r2SCAN predicts that B20 Fe1 Mg6 Rh3 (Pm, No. 6) has a mean atomic volume of 9.4 A^3/atom.

r2SCAN+rVV10 gives Br1 P1 Sn1 (I41/a, No. 88) a total magnetic moment per atom of 0.00 μB/atom.

G0W0 from r2SCAN (with r2SCAN's spin-orbit coupling added) gives As1 Ca3 La1 Se1 Te2 (R3m, No. 160) a computed Eg^dir (G0W0+SOC) of 2.51 eV and a computed G₀W₀+SOC gap difference Eg(direct) − Eg(fundamental) of 0.56 eV.

G0W0 with spin-orbit coupling gives BaHfW2O6 (Amm2) a computed energy band gap of 2.09 eV.

HSE06 predicts that LaInSeS2 (Pnma) has a computed minimum direct energy gap of 2.22 eV.

HSE06 predicts that Al1 Cr1 O6 V2 (R3, No. 146) has a computed energy band gap of 2.55 eV.

r2SCAN predicts that an ordered RhIn0.5Ga0.5(210) slab (Fm-3m, No. 225) has a surface energy γ of 1.40 J/m2.

r2SCAN gives a Bi2 Fe4 Si1(210) slab (I4/mcm, No. 140) (remark: perhaps lowered by a distortion) a surface energy γ of 0.42 J/m2.

r2SCAN+rVV10 gives ordered Mg0.25Cd0.75Te (I-42m, No. 121) an enthalpy of formation of -0.64 eV/atom.

r2SCAN, against HSE06's band edges predicts that a hydrogen interstitial in Cu2 O4 Sn1 Zn1 (P2/c, No. 13) has a donor ionization energy of 0.61 eV, a trap depth of the deepest defect level, relative to the nearest band edge of 0.61 eV and an E_f(H_i⁺, EF = E_VBM) of 0.29 eV.

r2SCAN predicts that famatinite Ga0.75Al0.25As has a shear modulus G of 47 GPa and a modulus of elasticity of 116 GPa.

r2SCAN+rVV10 predicts that Rb2 Sn1 Te4 (P-1, No. 2) has a mean atomic volume of 41.9 A^3/atom.

r2SCAN+U predicts that Sc4V3SiO16 (C222) has a shear modulus G of 49 GPa and a modulus of elasticity of 134 GPa.

r2SCAN+rVV10 gives a Ca2 O3(012) slab (P2/c, No. 13) a surface energy γ of 0.90 J/m2.

r2SCAN+U predicts that Lu1 O4 W1 (P2/c, No. 13) has a density ρ of 9.93 g/cm^3 and an energy above the convex hull of competing phases of 9 meV per atom.

r2SCAN gives Y2Ir6Be (Fm-3m) an enthalpy of formation of -0.57 eV/atom.

r2SCAN0 predicts that Ba35 O36 Zn1 (Cm, No. 8) has an enthalpy of formation of -2.69 eV/atom.

r2SCAN gives Ca1 O6 Si1 Te1 (P6322, No. 182) a density ρ of 4.52 g/cm^3, an energy above the convex hull of competing phases of 16 meV per atom and a cohesive energy per atom of 5.20 eV/atom.

r2SCAN+rVV10 gives Tl2TiO5 (Pnma) a computed energy band gap of 0.99 eV.

HSE06 gives Al6 B2 C5 Mg2 (R-3c, No. 167) a computed minimum direct energy gap of 1.47 eV.

r2SCAN gives the (130) surface of Cs2PdTe2 (C2/m) a surface energy γ of 0.30 J/m2.

HSE06 gives Y3SbO6 (Ibca) an enthalpy of formation of -2.99 eV/atom.

HSE06 predicts that K1 N2 Nb1 (C2/c, No. 15) has a computed energy band gap of 3.10 eV.

an optimally tuned hybrid (PBE-based, with a spin-orbit correction) gives anti-K2NiF4-type Ba4Sb2O a computed smallest vertical gap minus fundamental gap at the optimally tuned hybrid level of 0.00 eV.

r2SCAN predicts that Be1 Mg1 P4 Si2 (I-4, No. 82) has a density ρ of 2.36 g/cm^3, an energy above the convex hull of competing phases of 52 meV per atom and a cohesive energy per atom of 3.99 eV/atom.

r2SCAN gives an ordered Ta0.5Nb0.5C(10-12) slab (P63/mmc, No. 194) an electron work function of 4.64 eV.

r2SCAN predicts that C1b MnNiSb has a shear modulus G of 56 GPa and a modulus of elasticity of 144 GPa.

r2SCAN gives C8 Ti1 V7 (Fm-3m, No. 225) a mean atomic volume of 9.0 A^3/atom.

r2SCAN+rVV10 predicts that interstitial Cu in Li2PbHgTe4 (I-42m) has a change in total cell magnetisation on addition of one copper atom of 0.00 μ_B.

r2SCAN+rVV10 gives Cd4 In1 Li1 Mg1 S12 Zn5 (P2/m, No. 10) a computed energy band gap of 2.07 eV.

r2SCANh predicts that B1 Ga1 Ge11 Mn11 O36 (P1, No. 1) has an enthalpy of formation of -1.97 eV/atom.

r2SCAN gives Fe5 N6 Si1 (C2, No. 5) (remark: the magnetic order is undecided) a total magnetic moment per atom of 0.33 μB/atom.